Q: What does hybrid DFT (HSE06) give for the (112̄0) face of rubidium lithium cobalt chloride Rb₂LiCoCl₆ in P3̄m1 (10.3 Å thick)?
A: The E_surf is 0.18 J/m2.

Task: estimate the r2SCAN+SOC result for the (101) face of intermetallic Sc₅PtIn₄ in P4/mmm (9.6 Å thick).
Answer: E_surf 1.33 J/m2

Q: What does r2SCAN+D3(BJ)-ATM give for the (112̄0) face of hafnium tantalum vanadium carbide HfTaVC₂ in R3m (4.7 Å thick)?
A: The E_surf is 3.41 J/m2.

Q: What does DFT (LDA) give for the (110) surface of IrCoGe2 in P4/mmm (4.1 Å film) (remark: doubtful: it includes the strain energy of another functional's geometry)?
A: The E_surf is 1.40 J/m2.

Q: What does DFT (r2SCAN) give for the (110) surface of ZrAg5 in P4/mmm (4.1 Å film)?
A: The E_surf is 1.20 J/m2.

Task: estimate the DFT-PBEsol result for the (110) surface of MnRhPtAl in F-43m (6.4 Å film).
Answer: E_surf 1.91 J/m2

Task: estimate the DFT-PBEsol result for the (101̄1) face of AlB2-type chromium diboride in P6/mmm (9.6 Å thick).
Answer: E_surf 1.42 J/m2

Q: What does DFT (r2SCAN) give for the (101) surface of V5RuFe4 in P4/mmm (8.5 Å film) (remark: doubtful)?
A: The E_surf is 2.86 J/m2.

Task: estimate the hybrid DFT (HSE06) result for the (100) surface of V7Sn in I4/mmm (4.3 Å film) (remark: doubtful: it includes the strain energy of another functional's geometry).
Answer: E_surf 2.21 J/m2

Task: estimate the DFT (LDA) result for the (110) face of intermetallic NiAuSn₆ in C2/m (9.9 Å thick) (remark: doubtful: it includes the strain energy of another functional's geometry).
Answer: E_surf 0.71 J/m2

Task: estimate the DFT (r2SCAN) result for the (110) face of intermetallic Ir₂PdGa₃ in P4/mmm (10.3 Å thick).
Answer: E_surf 1.45 J/m2

Q: What does DFT-PBEsol give for the (112̄0) face of lithium silver carbide LiAgC₂ in P6̄m2 (3.8 Å thick)?
A: The E_surf is 0.27 J/m2.

Q: What does hybrid DFT (HSE06) give for the (112̄0) face of Al₃BN₂P₂ in P3m1 (6.6 Å thick) (remark: doubtful: it includes the strain energy of another functional's geometry)?
A: The E_surf is 0.63 J/m2.

Q: What does PET-MAD-S 1.6 (machine-learned potential) give for the (001) face of orthorhombic barium metasilicate (18.7 Å thick)?
A: The E_surf is 0.51 J/m2.

Q: What does DFT-PBEsol give for the (100) face of silver nickelate in C2/m (5.2 Å thick)?
A: The E_surf is 0.28 J/m2.

Task: estimate the hybrid DFT (HSE06) result for the (112̄0) face of intermetallic Ba₂MgSn₆ in P3̄m1 (10.4 Å thick) (remark: doubtful: it includes the strain energy of another functional's geometry).
Answer: E_surf 0.50 J/m2

Q: What does hybrid DFT (HSE06) give for the (001) face of BaNCOI in Pnma (5.9 Å thick)?
A: The E_surf is 0.19 J/m2.

Q: What does hybrid DFT (HSE06) give for the (110) face of intermetallic MgRuNiGa in F4̄3m (4.2 Å thick) (remark: doubtful: it includes the strain energy of another functional's geometry)?
A: The E_surf is 1.60 J/m2.

Q: What does SevenNet-0 (machine-learned potential) give for the (100) face of zirconium gallium oxide Zr₃GaO in Cmcm (5.2 Å thick)?
A: The E_surf is 1.47 J/m2.

Task: estimate the hybrid DFT (HSE06) result for the (010) face of intermetallic La₅Ag₄ in C2/m (8.0 Å thick) (remark: doubtful: it includes the strain energy of another functional's geometry).
Answer: E_surf 0.74 J/m2

Q: What does SevenNet-l3i5 (machine-learned potential) give for the (010) face of intermetallic SrPtZn in Pnma (6.7 Å thick)?
A: The E_surf is 0.60 J/m2.

Task: estimate the hybrid DFT (HSE06) result for the (110) face of Hf₄CN₃ in P4/mmm (9.1 Å thick) (remark: doubtful: it includes the strain energy of another functional's geometry).
Answer: E_surf 1.61 J/m2

Q: What does hybrid DFT (HSE06) give for the (100) surface of YRh2B2C in I4/mmm (3.7 Å film) (remark: doubtful: it includes the strain energy of another functional's geometry)?
A: The E_surf is 1.95 J/m2.

Q: What does optB88-vdW give for the (100) face of niobium germanide Nb₃Ge₂ in P4/mbm (3.4 Å thick) (remark: doubtful: it includes the strain energy of another functional's geometry)?
A: The E_surf is 2.19 J/m2.